Calculated properties

Cr4FeCoAl6 in #38 was studied in PET-OMat-S (machine-learned potential) (remark: not the ground state; without LO-TO splitting), where its top zone-centre optical mode equals 375 1/cm. Ru3IrNiAl5 in #99 was studied in DFT-PBEsol (remark: without LO-TO splitting), where its top zone-centre optical mode equals 394 1/cm.